## WC in P6̄m2, substitutional silicon on the carbon site
r²SCAN results
remark: not checked against measurements
E_sol(Si), μ_Si = E_bulk(Si), μC = E(diamond): 3.66 eV